| Formula | System | Functional | Remark | Relative enthalpy ΔH vs. the P21/c polymorph [meV atom⁻¹] |
|---|---|---|---|---|
| rutile titanium dioxide | P = 10 GPa | SCAN | doubtful: it includes the strain energy of another functional's geometry | 18.24 |